{"formula": "monoclinic hafnia", "sg": "No. 14", "case": "Ta-Sr pair (TaHf–SrHf), charge -2, spin 1/2, about C1 symmetry, nucleus: Ta with 7 O at 1.94 to 2.29 Å, part of the defect and with the most spin", "xc": "PBEsol on HSE06 geometries", "net spin on the atom (in its Voronoi cell) [electrons]": 0.534}